DFT results

compound	case	functional	remark	result
Si-O cleavage in Si(OH)$_3$-OPO(OH)$_2$ (cluster model of PSG, etchant: OH⁻, solvent: water)	3 further explicit waters, etchant at 1 mol/L, associative path	ωB97M-V/SMD//B3LYP-D4	this method missed its lab check; the change with temperature is unreliable	Δ‡G at 80 °C (greatest increase from the reactants or any preceding local minimum) 50.7 kJ/mol; log10 of the reaction rate per bond in 1/s from the Eyring equation at 80 °C with 1 M etchant 5.4
the aqueous cleavage of the Nb-N bond of NbO(OH)2-NHNbO(OH)2 (a cluster model of the oxidised surface of a nitride of Nb) by HCl	3 further explicit waters, etchant at 1 mol/L, its parts already together, a path on which the metal first binds the new group	ωB97M-V/SMD//B3LYP-D4	this method missed its lab check; the change with temperature is unreliable; rough, as its top isn't a saddle; the metal has fewer neighbors than in many solids, so may react far more easily than its film; the metal may hold too few waters; ωB97M-V's barriers on metals are below measured ones; forms with a further bridge, which can be much lower, were left out	Δ‡G at 80 °C (greatest increase from the reactants or any preceding local minimum) 31.5 kJ/mol; log₁₀(k$_{TST}$/s⁻¹) per bond (80 °C, [preassociated etchant] = 1 M) 8.2
B-O bond-breaking reaction in wet etching of borosilicate glass (modeled as a BF$_2$-OSi(OH)$_3$ cluster) by aqueous HF$_2$⁻	3 further explicit waters, etchant at 1 mol/L, associative path	ωB97M-V/SMD//B3LYP-D4	this method missed its lab check; the change with temperature is unreliable; rough, as its top isn't a saddle; a lower path may exist	Δ‡G at 80 °C (greatest increase from the reactants or any preceding local minimum) 110.9 kJ/mol; log10 of the reaction rate per bond in 1/s from the Eyring equation at 80 °C with 1 M etchant -3.5
B–O bond rupture in the monoanion [BF(OH)$_2$-OH]⁻ on reaction with HF in aqueous medium	3 further explicit waters, etchant at 1 mol/L, dissociative path	ωB97M-V/SMD//B3LYP-D4	this method missed its lab check; the change with temperature is unreliable	Δ‡G at 80 °C (greatest increase from the reactants or any preceding local minimum) 36.7 kJ/mol; log10 of the reaction rate per bond in 1/s from the Eyring equation at 80 °C with 1 M etchant 7.4
water-induced Si–H scission in the Si model cluster Si(SiH$_3$)$_3$-H under aqueous conditions	3 further explicit waters, in pure water, associative path	ωB97M-V/SMD//B3LYP-D4	this method missed its lab check; the change with temperature is unreliable	Δ‡G at 80 °C (greatest increase from the reactants or any preceding local minimum) 154.5 kJ/mol; log10 of the Eyring rate constant per bond (s⁻¹) in pure water at 80 °C -10.0; Δ‡G at 160 °C (greatest increase from the reactants or any preceding local minimum) 168.0 kJ/mol; log10 of the Eyring rate constant per bond (s⁻¹) in pure water at 160 °C -7.3
breaking of the Sc-O bond in a cluster model of Sc$_2$O$_3$, Sc(OH)F(H$_2$O)-OSc(OH)$_2$(H$_2$O), on reaction with H$_3$PO$_4$ in the aqueous phase	3 further explicit waters, etchant at 1 mol/L, a path on which the metal first binds the new group	ωB97M-V/SMD//B3LYP-D4	this method missed its lab check; the change with temperature is unreliable; rough, as its top isn't a saddle; the metal has fewer neighbors than in many solids, so may react far more easily than its film; the metal may hold too few waters; ωB97M-V's barriers on metals are below measured ones; forms with a further bridge, which can be much lower, were left out	Δ‡G at 80 °C (greatest increase from the reactants or any preceding local minimum) 34.2 kJ/mol; log10 of the reaction rate per bond in 1/s from the Eyring equation at 80 °C with 1 M etchant 7.8; Δ‡G at 160 °C (greatest increase from the reactants or any preceding local minimum) 33.6 kJ/mol; log10 of the reaction rate per bond in 1/s from the Eyring equation at 160 °C with 1 M etchant 8.9
the aqueous cleavage of the Si-O bond of Si(CH3)3-OSiH3 (a cluster model of a low-k organosilicate) by NH2O⁻	3 further explicit waters, etchant at 1 mol/L, associative path	ωB97M-V/SMD//B3LYP-D4	this method missed its lab check; the change with temperature is unreliable	Δ‡G at 80 °C (greatest increase from the reactants or any preceding local minimum) 64.1 kJ/mol; log10 of the reaction rate per bond in 1/s from the Eyring equation at 80 °C with 1 M etchant 3.4
aqueous cleavage of the Si-O bond of SiF2-O in the ring SiF2O(SiH2O)2 (a cluster model of strained SiO2) by HF with H3O⁺	3 further explicit waters, etchant at 1 mol/L, its parts already together, associative path	ωB97M-V/SMD//B3LYP-D4	this method missed its lab check; the change with temperature is unreliable	Δ‡G at 80 °C (greatest increase from the reactants or any preceding local minimum) 69.3 kJ/mol; log₁₀(k$_{TST}$/s⁻¹) per bond (80 °C, [preassociated etchant] = 1 M) 2.6